Computed values

compound; symmetry; system; theory; result
MgAg₂GeTe₄; I4̄2m; -; PBEsol; ΔH_f -0.21 eV per atom
hexagonal tungsten disilicide; -; +2% uniaxial strain along [0001], other dimensions held; r²SCAN; "average nearest-neighbor distance 2.602 Å; shortest W–X distance (X in the first shell) 2.614 Å; largest W–ligand distance in the first coordination shell 2.668 Å"
Ca₃OTe₂; P3̄m1; -; HSE06; electron effective mass 0.39 m_e
InGaNAs; Pmm2; -; r²SCAN; near-Fermi-level density of states (DOS, window half-width ≈ 0.4 eV) 0.121 states/eV per atom
Mn₂FeCo₄Ni₅; Pmm2; +3% biaxial strain in the (001) plane; BEEF-vdW; computed E_g 0.00 eV
BiAs2SbSe2Te4; Pm; -; rev-vdW-DF2; volume per atom 29.0 Å^3/atom
Y₃GaO; Pm3̄m; -; r²SCAN; lowest optical-branch frequency at the BZ center (negative for an imaginary mode) 100.1 cm-1
Li₂MgI₄; P1̄; -; PET-MAD-S 1.6 (machine-learned potential); volume per atom 30.5 Å^3/atom